With PBEsol on rescaled r2SCAN geometries, we obtain for the Ag_Cu-H_i pair in Cu (space group Fm-3m, cubic) (108-site supercell, pair separation 4.00 Å, 1 common host neighbor, H coordinated by 6 Cu) (remark: not checked against measurements) an Eb (positive if bound) of -0.001 eV.
Calculations on Mn adatom on free-standing 1H-MoTe₂ monolayer with a Mo monovacancy with HSE06+rVV10 on r2SCAN+rVV10 geometries (remark: the same calculation in r2SCAN+rVV10 missed its lab check) yield an E_ads at the most favorable site, referenced to the isolated atom, positive for binding of 5.72 eV, a transition-state energy for penetration relative to the free atom of -1.41 eV, a relative energy of the deepest site (zero: adatom on pristine sheet) of -5.01 eV and an energy difference between the penetration transition state and an adatom on the pristine sheet, positive if the transition state is higher of -0.70 eV.
With rev-vdW-DF2 on r2SCAN+rVV10 geometries, we obtain for isolated Pb atom on a suspended pristine 1H-MoTe₂ monolayer (remark: the same calculation in r2SCAN+rVV10 missed its lab check) an E_ads at the most favorable site, referenced to the isolated atom, positive for binding of 1.14 eV and a transition-state energy for penetration relative to the free atom of 2.51 eV.
With HSE06+rVV10 on r2SCAN+rVV10 geometries, we obtain for one Cu atom on free-standing monolayer 1H-MoS2 with one S vacancy in the upper face, at 2% biaxial tension (remark: the same calculation in r2SCAN+rVV10 missed its lab check) an E_ads at the most favorable site, referenced to the isolated atom, positive for binding of 3.28 eV, a transition-state energy for penetration relative to the free atom of 0.40 eV, a relative energy of the deepest site (zero: adatom on pristine sheet) of -1.65 eV and an energy difference between the penetration transition state and an adatom on the pristine sheet, positive if the transition state is higher of 2.04 eV.
Calculations on single iron adatom on suspended monolayer ZrS₂ (1T polytype) without defects with r2SCAN+rVV10 (remark: this method missed its lab check) yield an E_ads at the most favorable site, referenced to the isolated atom, positive for binding of 3.97 eV, a transition-state energy for penetration relative to the free atom of -1.16 eV, an energy at the most stable site relative to bulk Fe of 0.91 eV and a saddle-point energy for Fe permeation through the sheet, relative to bulk Fe of 3.73 eV.
Calculations on one Sn atom on free-standing graphene with a hexavacancy (one ring removed) with r2SCAN+rVV10 (remark: this method missed its lab check) yield an E_ads at the most favorable site, referenced to the isolated atom, positive for binding of 5.97 eV, an energy at the most stable site relative to bulk Sn of -2.58 eV and a relative energy of the deepest site (zero: adatom on pristine sheet) of -5.50 eV.
Calculations on the O-O pair (interstitial O) in Al (space group Fm-3m) (108-site supercell, 2.34 Å apart, sharing 2 host neighbours, each O beside 4 Al) with PBEsol on rescaled r2SCAN geometries (remark: not checked against measurements; takes r2SCAN's k-mesh correction, which is too large for this functional) yield an Eb (positive if bound) of 0.072 eV.
With HSE06+rVV10 on r2SCAN+rVV10 geometries, we obtain for single magnesium adatom on suspended monolayer TiS₂ (1T polytype) without defects (remark: the same calculation in r2SCAN+rVV10 missed its lab check) an E_ads at the most favorable site, referenced to the isolated atom, positive for binding of 2.34 eV and a transition-state energy for penetration relative to the free atom of 0.46 eV.
With rev-vdW-DF2 on r2SCAN+rVV10 geometries, we obtain for a lone Mg atom on a free-standing graphene membrane with a 21.8° tilt grain boundary consisting of pentagons and heptagons (remark: the same calculation in r2SCAN+rVV10 missed its lab check) an E_ads at the most favorable site, referenced to the isolated atom, positive for binding of -0.21 eV, a transition-state energy for penetration relative to the free atom of 6.28 eV, a relative energy of the deepest site (zero: adatom on pristine sheet) of 0.36 eV and an energy difference between the penetration transition state and an adatom on the pristine sheet, positive if the transition state is higher of 6.43 eV.
Calculations on one Cs atom on free-standing pristine monolayer 1T-HfSe2 with HSE06+rVV10 on r2SCAN+rVV10 geometries (remark: the same calculation in r2SCAN+rVV10 missed its lab check) yield an E_ads at the most favorable site, referenced to the isolated atom, positive for binding of 2.80 eV.
With r2SCAN+rVV10, we obtain for one Pd adatom on freestanding monolayer h-BN with a single V_B, in-plane lattice expanded by 4% biaxially (remark: this method missed its lab check) an E_ads at the most favorable site, referenced to the isolated atom, positive for binding of 6.06 eV, a transition-state energy for penetration relative to the free atom of -5.08 eV, an energy at the most stable site relative to bulk Pd of -1.62 eV, a saddle-point energy for Pd permeation through the sheet, relative to bulk Pd of -0.64 eV, a relative energy of the deepest site (zero: adatom on pristine sheet) of -4.55 eV and an energy difference between the penetration transition state and an adatom on the pristine sheet, positive if the transition state is higher of -3.58 eV.
Calculations on one Re atom on free-standing pristine monolayer 1H-WS2 with RPBE on r2SCAN+rVV10 geometries (remark: the same calculation in r2SCAN+rVV10 missed its lab check; a second code binds it more weakly; a lower state that displaces an atom of the sheet isn't counted) yield an E_ads at the most favorable site, referenced to the isolated atom, positive for binding of 0.54 eV.
With r2SCAN+rVV10 on rev-vdW-DF2 geometries, we obtain for isolated V atom on a suspended pristine 1H-NbS₂ monolayer (remark: this method missed its lab check; noisy, as this method makes the sheet falsely magnetic) an E_ads at the most favorable site, referenced to the isolated atom, positive for binding of 4.88 eV and a transition-state energy for penetration relative to the free atom of -1.88 eV.
Calculations on one K atom on free-standing monolayer h-BN with a 21.8° tilt boundary of pentagons and heptagons, with B-B bonds with rev-vdW-DF2 on r2SCAN+rVV10 geometries (remark: the same calculation in r2SCAN+rVV10 missed its lab check) yield an E_ads at the most favorable site, referenced to the isolated atom, positive for binding of 0.49 eV, a transition-state energy for penetration relative to the free atom of 7.72 eV, a relative energy of the deepest site (zero: adatom on pristine sheet) of -0.27 eV and an energy difference between the penetration transition state and an adatom on the pristine sheet, positive if the transition state is higher of 7.93 eV.
Calculations on a lone Zn atom on a free-standing graphene membrane with a 21.8° tilt grain boundary consisting of pentagons and heptagons with r2SCAN+rVV10 (remark: this method missed its lab check) yield an E_ads at the most favorable site, referenced to the isolated atom, positive for binding of 0.15 eV, a transition-state energy for penetration relative to the free atom of 6.81 eV, an energy at the most stable site relative to bulk Zn of 1.54 eV, a saddle-point energy for Zn permeation through the sheet, relative to bulk Zn of 8.49 eV, a relative energy of the deepest site (zero: adatom on pristine sheet) of 0.00 eV and an energy difference between the penetration transition state and an adatom on the pristine sheet, positive if the transition state is higher of 6.95 eV.
With rev-vdW-DF2 on r2SCAN+rVV10 geometries, we obtain for one Al atom on a substrate-free 1T-ZrS₂ single layer with an isolated S vacancy in the upper atomic plane of S (remark: the same calculation in r2SCAN+rVV10 missed its lab check) an E_ads at the most favorable site, referenced to the isolated atom, positive for binding of 2.65 eV, a transition-state energy for penetration relative to the free atom of -0.94 eV, a relative energy of the deepest site (zero: adatom on pristine sheet) of -0.23 eV and an energy difference between the penetration transition state and an adatom on the pristine sheet, positive if the transition state is higher of 1.49 eV.
With RPBE on r2SCAN+rVV10 geometries, we obtain for a single Ir atom on free-standing graphene with a V_C monovacancy, 4% biaxial tensile strain (remark: the same calculation in r2SCAN+rVV10 missed its lab check) an E_ads at the most favorable site, referenced to the isolated atom, positive for binding of 9.44 eV, a transition-state energy for penetration relative to the free atom of -7.55 eV, a relative energy of the deepest site (zero: adatom on pristine sheet) of -8.49 eV and an energy difference between the penetration transition state and an adatom on the pristine sheet, positive if the transition state is higher of -6.59 eV.
With r2SCAN+rVV10, we obtain for single silver adatom on suspended monolayer HfS₂ (1T polytype) without defects (remark: this method missed its lab check) an E_ads at the most favorable site, referenced to the isolated atom, positive for binding of 1.46 eV and an energy at the most stable site relative to bulk Ag of 1.71 eV.
With HSE06+rVV10 on r2SCAN+rVV10 geometries, we obtain for one Ag atom on free-standing graphene with a divacancy rebuilt as three pentagons and three heptagons (remark: the same calculation in r2SCAN+rVV10 missed its lab check) an E_ads at the most favorable site, referenced to the isolated atom, positive for binding of 1.04 eV, a transition-state energy for penetration relative to the free atom of 5.36 eV, a relative energy of the deepest site (zero: adatom on pristine sheet) of -0.86 eV and an energy difference between the penetration transition state and an adatom on the pristine sheet, positive if the transition state is higher of 5.53 eV.
Calculations on one S atom on free-standing monolayer h-BN with a single N vacancy (the relaxed defect's two sides differ, and one is called the upper) with rev-vdW-DF2 on r2SCAN+rVV10 geometries (remark: barely checked against measurements) yield a binding energy Eb at the lowest-energy site (with respect to the isolated atom, positive for binding) of 5.93 eV and an energy relative to an adatom on the pristine sheet (at its deepest site) of -4.96 eV.
With r2SCAN+rVV10, we obtain for one Nb atom on a substrate-free 1T-HfSe₂ single layer with an isolated Se vacancy in the upper atomic plane of Se (remark: this method missed its lab check) an E_ads at the most favorable site, referenced to the isolated atom, positive for binding of 4.65 eV and an energy at the most stable site relative to bulk Nb of 2.11 eV.
With rev-vdW-DF2 on r2SCAN+rVV10 geometries, we obtain for Hf adatom on free-standing 1H-WSe₂ monolayer with a W monovacancy (remark: the same calculation in r2SCAN+rVV10 missed its lab check) an E_ads at the most favorable site, referenced to the isolated atom, positive for binding of 12.40 eV and a relative energy of the deepest site (zero: adatom on pristine sheet) of -10.75 eV.
With HSE06+rVV10 on r2SCAN+rVV10 geometries, we obtain for one Re atom on free-standing pristine monolayer 1T-TiS2 (remark: the same calculation in r2SCAN+rVV10 missed its lab check; a second code binds it more weakly) an E_ads at the most favorable site, referenced to the isolated atom, positive for binding of 5.30 eV and a transition-state energy for penetration relative to the free atom of -3.68 eV.
With rev-vdW-DF2 on r2SCAN+rVV10 geometries, we obtain for Hf on pristine free-standing 1L h-BN (single atom) (remark: the same calculation in r2SCAN+rVV10 missed its lab check) an E_ads at the most favorable site, referenced to the isolated atom, positive for binding of 0.77 eV and a transition-state energy for penetration relative to the free atom of 2.82 eV.
Calculations on one Nb atom on free-standing monolayer 1H-NbS2 with two S vacancies, one in each face and as close as they can be with RPBE on rev-vdW-DF2 geometries (remark: the same calculation in r2SCAN+rVV10 missed its lab check; a lower state that displaces an atom of the sheet isn't counted) yield an E_ads at the most favorable site, referenced to the isolated atom, positive for binding of 6.01 eV and a relative energy of the deepest site (zero: adatom on pristine sheet) of 0.35 eV.
With RPBE-D3(0) on r2SCAN+rVV10 geometries, we obtain for one H atom on free-standing graphene with a six-atom hole (one ring) (remark: barely checked against measurements) a binding energy Eb at the lowest-energy site (with respect to the isolated atom, positive for binding) of 4.91 eV, an energy relative to ½ H2 (at its deepest site) of -2.63 eV and an energy relative to an adatom on the pristine sheet (at its deepest site) of -4.08 eV.
Calculations on Ta single atom on a free-standing 1H-TaS₂ monolayer with a single O-for-S substitution in the top S layer with rev-vdW-DF2 (remark: the same calculation in r2SCAN+rVV10 missed its lab check) yield an E_ads at the most favorable site, referenced to the isolated atom, positive for binding of 7.90 eV, a transition-state energy for penetration relative to the free atom of -5.20 eV, an energy at the most stable site relative to bulk Ta of 0.36 eV, a saddle-point energy for Ta permeation through the sheet, relative to bulk Ta of 3.05 eV, a relative energy of the deepest site (zero: adatom on pristine sheet) of -0.56 eV and an energy difference between the penetration transition state and an adatom on the pristine sheet, positive if the transition state is higher of 2.13 eV.
With r2SCAN+rVV10, we obtain for one Cr atom on free-standing monolayer 1T-HfS2 with one S vacancy in the upper face (remark: this method missed its lab check) an E_ads at the most favorable site, referenced to the isolated atom, positive for binding of 2.55 eV, a transition-state energy for penetration relative to the free atom of -0.48 eV, an energy at the most stable site relative to bulk Cr of 1.20 eV, a saddle-point energy for Cr permeation through the sheet, relative to bulk Cr of 3.27 eV, a relative energy of the deepest site (zero: adatom on pristine sheet) of -0.16 eV and an energy difference between the penetration transition state and an adatom on the pristine sheet, positive if the transition state is higher of 1.92 eV.
With r2SCAN, we obtain for the Ti_Mo-C_i pair in Mo (space group Im-3m, cubic) (separated by 1.93 Å, 4 host atoms adjacent to both, 5 Mo around C, 108-site supercell) (remark: not checked against measurements; the interaction reaches far, so further shells and periodic images may matter) an Eb (positive if bound) of 0.308 eV.
Calculations on single palladium adatom on suspended monolayer HfS₂ (1T polytype) without defects with rev-vdW-DF2 on r2SCAN+rVV10 geometries (remark: the same calculation in r2SCAN+rVV10 missed its lab check) yield an E_ads at the most favorable site, referenced to the isolated atom, positive for binding of 3.41 eV.
Calculations on single tin adatom on suspended monolayer TiS₂ (1T polytype) without defects with r2SCAN+rVV10 (remark: this method missed its lab check) yield an E_ads at the most favorable site, referenced to the isolated atom, positive for binding of 3.45 eV, a transition-state energy for penetration relative to the free atom of 1.02 eV, an energy at the most stable site relative to bulk Sn of -0.06 eV and a saddle-point energy for Sn permeation through the sheet, relative to bulk Sn of 4.41 eV.
Calculations on one Cs atom on free-standing graphene with a six-atom hole (one ring) whose 6 rim atoms each carry one H with rev-vdW-DF2 on r2SCAN+rVV10 geometries (remark: the same calculation in r2SCAN+rVV10 missed its lab check) yield an E_ads at the most favorable site, referenced to the isolated atom, positive for binding of 1.47 eV, a transition-state energy for penetration relative to the free atom of 1.70 eV, a relative energy of the deepest site (zero: adatom on pristine sheet) of 0.06 eV and an energy difference between the penetration transition state and an adatom on the pristine sheet, positive if the transition state is higher of 3.23 eV.